First-principles data

Calculations on the (11-20) MgInAlO4 surface in R3m, #160 (6.6 Å film) with SevenNet-l3i5 (machine-learned potential) yield a surface energy γ of 1.11 J/m².
When CeO2 (Fm-3m) is measured, the mean surface energy is 0.86 J/m² (surface enthalpy, hydrated surface, averaged over facets, calorimetry on nanoparticles). Calculations on the (111) surface of ceria (CeO2) in Fm-3m (6.2 Å film) with PW91 (remark: doubtful: it includes the strain energy of another functional's geometry) yield a surface energy γ of 0.61 J/m².
Calculations on the (10-10) ZrMoP surface in P-62m, #189 (6.0 Å film) with DFT (PBEsol) yield a surface energy γ of 2.46 J/m².
Calculations on the (010) IrAgTe4 surface in P21/c, #14 (9.9 Å film) with PET-MAD-S 1.6 (machine-learned potential) yield a surface energy γ of 0.27 J/m².
Calculations on the (11-20) InBSb2 surface in P3m1, #156 (4.0 Å film) with PET-MAD-S 1.6 (machine-learned potential) yield a surface energy γ of 0.29 J/m².
With r2SCAN meta-GGA, we obtain for the (0001) C40 vanadium disilicide surface in P6422, #181 (10.6 Å film) (remark: doubtful: it includes the strain energy of another functional's geometry) a surface energy γ of 2.11 J/m².
With DFT (PBE), we obtain for the (10-10) NaLi2H3 surface in P-3m1, #164 (13.1 Å film) (remark: doubtful: it includes the strain energy of another functional's geometry) a surface energy γ of 0.62 J/m².
Calculations on the (11-20) PdNiGe surface in P3m1, #156 (6.1 Å film) with PET-OMat-S (machine-learned potential) yield a surface energy γ of 1.07 J/m².